G0W0@ωB97X-D3(BJ)//ωB97X-D3(BJ) run on gaseous SiH2FBr, name: bromofluorosilane finished: binding energy of occupied level 7 (counted from the highest, with levels of like energy grouped) = 19.4 eV
DD-PBE0 on HSE06 geometries run on AlN, Al-site vanadium, charge -1, spin 3/2, about C1 symmetry, nucleus: Al with 4 N at 1.85 to 1.91 Å, 3.03 Å from the atom with the most spin, mean of 2 alike finished: quadrupole coupling eQVzz/h of ²⁷Al = -2.02 MHz, net spin on the atom (in its Voronoi cell) = 0.005 electrons
r2SCAN on HSE06 geometries run on α-Al₂O₃ [R-3c], H interstitial complexed with Al-site Hf, charge +1, spin 1/2, about C1 symmetry, nucleus: O with 3 Al at 1.86 to 1.99 Å, 1 Hf at 2.00 Å and 1 H at 2.10 Å, 2.1 Å from the atom with the most spin, mean of 2 alike (remark: this charge is never the stable one) finished: net spin on the atom (in its Voronoi cell) = 0.041 electrons
rev-vdW-DF2 run on H-passivated Si(100)-2×1 surface made up of H–Si–Si–H dimers, band of the bend of SiH bonded to three Si (6 modes per cell) at the reacting site after the step Si-H* + Mo(NtBu)2(NMe2)2 → Si-Mo(NtBu)2(NMe2)* + HNMe2, 1.2 nm² surface cell (remark: the product may have lower forms) finished: harmonic wavenumber (intensity-weighted mean) = 603 cm-1
DD-PBE0 on HSE06 geometries run on ordered Hf₀.₅Zr₀.₅O₂ [Pc], Hf vacancy complexed with Hf-site W, polar orthorhombic phase, Hf and Zr in alternate (001) planes, charge -3, spin 1/2, about C1 symmetry, nucleus: W with 7 O at 1.82 to 2.32 Å, part of the defect and with the most spin (remark: transition-metal guests' couplings missed their lab check; much of the isotropic part may be the PAW potential's error; the PAW potential made test molecules' isotropic parts too large; the orbital term is left out, and may be large; the isotropic part lacks core polarization) finished: isotropic ¹⁸³W hyperfine coupling a = -194 MHz
ωB97M-V//r2SCAN+rVV10 run on NO on GaN(0001) with 75% of top Ga sites capped by OH and 25% by H₂O, not dissociated, surface concentration 0.95E14 cm-2 (remark: not checked against measurements; the slab has an unscreened polarization field; the surface is metastable, as it has a lower form) finished: adsorption energy (negative if bound) = -0.16 eV
r2SCAN on a learned potential's geometries run on an extra F atom in amorphous Ta75Si25, mean over cells (remark: a learned potential made the glass) finished: mean hop length along the easiest endless path = 1.4 Å
G0W0@ωB97X-D3(BJ)//ωB97X-D3(BJ) run on gaseous InMe2(SMe), name: (methanethiolato)dimethylindium finished: binding energy of occupied level 1 (counted from the highest, with levels of like energy grouped) = 8.7 eV
DFT (r2SCAN) run on amorphous In-Ga-O with In:Ga = 3:1, Ga atom (bonded to 5 O at 1.82 to 2.22 Å), sample 7, generated by quenching, no defect introduced (remark: such values missed their lab check; a learned potential made the glass) finished: quadrupole coupling C_Q of ⁷¹Ga = 16.0 MHz, field-gradient asymmetry η = 0.66
r2SCAN on HSE06 geometries run on hexagonal La2O3 [P-3m1], Si on La's site next to Sr on La's site, charge +1, spin 1/2, about C1 symmetry (remark: a lower, rearranged state exists) finished: net spin on all the La atoms = -0.01 electrons, net spin on all the O atoms = 1.01 electrons, net spin on all the Si atoms = 0.00 electrons, net spin on all the Sr atoms = 0.00 electrons
r2SCAN ΔSCF on r2SCAN+rVV10 geometries run on adsorbate-free Ru(0001), O atom (bonded to C and Ru; O-C 1.27 Å, O-Ru 2.05 Å) of intact adsorbed Ru(acac)3, coverage 0.63 × 10¹⁴ cm⁻² (remark: not checked against measurements; partly dissociated, with a bond stretched by over 18%) finished: initial-state part of the O 1s shift (relative to O bonded to 2 H in gaseous H2O, after adding the adsorbate-free surface's work function) = 1.50 eV
PBEsol on r2SCAN geometries run on interstitial Y in amorphous TiB₂, starting positions at the largest voids, after relaxation, mean over sites (remark: not checked against measurements; a learned potential made the glass; the glass settled further at some sites) finished: solution energy (against bulk Y) = -1.65 eV
r2SCAN+rVV10//rev-vdW-DF2 run on formation of SiHCl₂* and Cl* from SiHCl₃* on the Ni/Si-terminated NiSi(111) slab with CH₂CHCH₂ preadsorbed at a surface density of 1.7 nm⁻², supercell area of 1.16 nm² (remark: the same calculation in rev-vdW-DF2 missed its lab check on clean surfaces' barriers; any barrier to entering the layer is left out; the saddle is mainly another motion than the bond's breaking) finished: energy of the transition state relative to the gas-phase reactant = -0.30 eV
r2SCAN+rVV10 run on Hf(NMe2)4 adsorbed on bare 4H-SiC(11-20), not dissociated, surface concentration 0.93E14 cm-2 (remark: this method missed its lab check; partly dissociated, with a bond stretched by over 18%) finished: adsorption energy (negative if bound) = -5.58 eV
DFT (r2SCAN) run on amorphous In-Ga-O with In:Ga = 1:5, O atom (bonded to 1 In and 2 Ga; 3.45 Å from the defect) at an O vacancy (charge +2; the missing O was bonded to 3 Ga; nearest metals Ga at 2.1 Å, Ga at 2.5 Å, Ga at 2.8 Å, Ga at 3.1 Å and Ga at 3.2 Å) (remark: such values missed their lab check; a learned potential made the glass; the sign means little, as η is near 1) finished: quadrupole coupling C_Q of ¹⁷O = 5.31 MHz, field-gradient asymmetry η = 0.90
r2SCAN on HSE06 geometries run on C [Fd-3m], Ti on C's site, charge +1, spin 1/2, about C1 symmetry, nucleus: C with 4 C at 1.52 to 1.55 Å, 3.91 Å from the atom with the most spin (remark: in a test radical the isotropic part was over 25% off the all-electron value) finished: isotropic ¹³C hyperfine coupling a = 3.52 MHz, axial ¹³C hyperfine coupling b (A∥ = a + 2b) = 2.47 MHz
RPBE//r2SCAN+rVV10 run on monolayer MoS2, with one top S in 16 missing, reaction ZnEt2 → ZnEt* + Et* (dissociative adsorption), 1.40 nm² supercell (remark: not checked against measurements; a structure isn't fully relaxed) finished: reaction energy (from the separated reactants to the product) = 2.17 eV
harmonic transition-state theory on rev-vdW-DF2 run on reaction NiCp(NO)* → Ni(Cp)* + NO* on Al/Ni-terminated NiAl(110) precovered with 22.4 Ni per nm², supercell area of 0.94 nm² (remark: this method missed its lab check on clean surfaces' barriers; the surface itself rearranges; the layer rearranges into a higher form than its reference, and a lower one may exist; may be too fast, as any rise to the separated fragments isn't counted) finished: log10 of the reaction probability per collision from the gas (300 °C) = 0.0
HSE06 on r2SCAN geometries run on bulk AlP (F-43m) in which Mg substitutes for 6.25% of the Al (N_Mg = 1.5×10²¹ cm⁻³), periodic dopants in the neutral charge state, lattice vectors of the r2SCAN-relaxed undoped host, spin-orbit effects omitted (remark: not checked against measurements) finished: Fermi level below the valence band edge (undoped host with as many holes in jellium) = 0.219 eV
RPBE on r2SCAN geometries run on ZrN [Fm-3m], Sb migration by the vacancy mechanism, on Zr's site, paired with a vacancy of Zr, rich limits set by the pure elements or spontaneous vacancies, ignoring other compounds (remark: the same calculation in r2SCAN missed its lab check; diffusion in real samples may be far faster) finished: activation energy of diffusion with equilibrium vacancies (Zr-rich) = 5.37 eV, activation energy of diffusion with equilibrium vacancies (N-rich) = 3.40 eV
LAK ΔSCF on r2SCAN geometries run on amorphous In-Zn-O with In:Zn = 1:2, Zn atom (neighbours O at 1.93, 1.95 and 1.98 Å; H at 1.65 Å; nearest metal Zn at 2.77 Å; 1.65 Å from the defect) at interstitial H (charge -1; as H on metal; nearest metals Zn at 1.7 Å, In at 2.0 Å, Zn at 2.7 Å, In at 2.8 Å and Zn at 2.9 Å) (remark: not checked against measurements; a learned potential made the glass; usually not the lowest form at this charge; includes a lasting rearrangement of the glass; without the cell's charged background, about 0.2 eV higher per unit of positive charge) finished: core-level Zn 2p binding-energy shift (relative to its element's mean in the defect-free film) = -0.05 eV
rev-vdW-DF2 run on SiH₂I₂(ads) → SiH₂I(ads) + I(ads) on NbSi₂(10-12) (Si termination, Br precoverage 6.5 nm⁻²), supercell area of 1.53 nm² (remark: not checked against measurements; the surface itself rearranges; the layer rearranges into a higher form than its reference, and a lower one may exist) finished: reaction energy (each species adsorbed separately) = 0.36 eV
hybrid DFT (HSE06) run on GaP, Ni diffusing interstitially, path: the lowest for long-range travel, charge 0 (remark: not checked against measurements) finished: lowest principal value of the saddle's elastic dipole less the ground state's orientation average (positive if it expands the crystal) = -2.5 eV, middle principal value of the saddle's elastic dipole less the ground state's orientation average (positive if it expands the crystal) = -0.1 eV, highest principal value of the saddle's elastic dipole less the ground state's orientation average (positive if it expands the crystal) = 0.7 eV
r2SCAN ΔSCF on HSE06 geometries run on amorphous Al₂O₃/amorphous SiO₂ heterostructure, added O atom (bonded to 2 Si at 1.66 to 1.98 Å and 1 Al at 1.91 Å; 0.4 Å into the amorphous SiO2 from the interface) at interstitial O (charge -2; 0.4 Å into the amorphous SiO2 from the interface) in a stack (remark: atoms' shifts narrowly missed their lab check; one small model of the interface; includes a wider rearrangement of the stack; atoms move off their sites; a lower structure may be missing; includes this model's interface dipole; not converged with the cell's size) finished: core-level O 1s binding-energy shift (relative to the mean line inside the amorphous Al2O3 without the defect) = -0.85 eV
RPBE ΔSCF on r2SCAN+rVV10 geometries run on adsorbate-free Ir(111), surface Ir atom (bonded to 9 Ir, and to N of the adsorbate; 0.2 Å above the adsorbate-free surface's top heavy atom) beside reacted Co(CO)3(NO) (split into C2CoNO3 (on Ir) and CO (on Ir)), coverage 0.98 × 10¹⁴ cm⁻² (remark: its lab check passed, but had no case like this; other products may be lower) finished: core-level Ir 4f7/2 binding energy (from the Fermi level, calibrated to one measured line) = 60.85 eV, core-level Ir 4f7/2 binding-energy shift (relative to the substrate's own line) = 0.05 eV
r2SCAN + transition-state theory run on an O vacancy in amorphous Ga2O3, 180-atom sample no. 5 (remark: a learned potential made the glass; not checked against measurements) finished: log10 of the defect's diffusivity in cm²/s (at 100 °C, Fermi level at the conduction band minimum, with trapping at charge 0) = -26.1, log10 of the defect's diffusivity in cm²/s (at 200 °C, Fermi level at the conduction band minimum, with trapping at charge 0) = -20.5, log10 of the defect's diffusivity in cm²/s (at 300 °C, Fermi level at the conduction band minimum, with trapping at charge 0) = -16.9, log10 of the defect's diffusivity in cm²/s (at 400 °C, Fermi level at the conduction band minimum, with trapping at charge 0) = -14.4
DFT (r2SCAN) run on amorphous Ga-Zn-O with Ga:Zn = 5:1, Ga atom (bonded to 4 O; 3.78 Å from the defect) at interstitial H (charge -1; as H on metal; nearest metals Ga at 1.6 Å, Ga at 2.3 Å, Ga at 2.8 Å, Ga at 2.9 Å and Zn at 3.0 Å) (remark: such values missed their lab check; a learned potential made the glass; usually not the lowest form at this charge) finished: quadrupole coupling C_Q of ⁷¹Ga = -17.4 MHz, field-gradient asymmetry η = 0.79
ωB97X-D3(BJ) run on gas-phase oxidative addition Rh(C2H4)Cp + PH3 → RhH(C2H4)(PH2)Cp finished: reaction entropy at 298 K and 1 bar = -153.9 J/(mol K), zero-point contribution to the reaction enthalpy = 12.2 kJ/mol
hybrid DFT (HSE06) run on BN [F-43m], Ag on B's site (remark: less sure for a partly filled d or f shell; the host's gap may be too narrow) finished: transition level above valence band (-1/-2) = 3.61 eV, transition level below conduction band (-1/-2) = 2.18 eV
optB88-vdW//rev-vdW-DF2 run on an adlayer of atomic O on Al/Ru-terminated RuAl(110), 1.01 nm² cell (remark: not checked against measurements; the surface itself rearranges) finished: mean formation energy per adsorbate (9.9 per nm², against O2(g)) = -3.26 eV, mean formation energy per adsorbate (11.8 per nm², against O2(g)) = -3.25 eV
DFT (r2SCAN) run on amorphous In-Zn-O with In:Zn = 5:1, In atom (bonded to 6 O at 2.04 to 2.42 Å), sample 6, generated by quenching, no defect introduced (remark: such values missed their lab check, which had only other elements; a learned potential made the glass) finished: quadrupole coupling C_Q of ¹¹⁵In = -293 MHz, field-gradient asymmetry η = 0.83
hybrid DFT (HSE06) run on ordered Mg₀.₇₅Cd₀.₂₅Te [P-43m], Mg-site Au, alloy with ordered site occupancies finished: zero phonon line (electron capture at charge 0) = 1.93 eV, relaxation energy (electron capture at charge 0) = 0.24 eV, mean phonon energy (electron capture at charge 0) = 20 meV, lower bound on the Huang Rhys factor (electron capture at charge 0) = 12.2, classical barrier to nonradiative capture (electron capture at charge 0) = 2.93 eV, emission peak if radiative (electron capture at charge 0) = 1.69 eV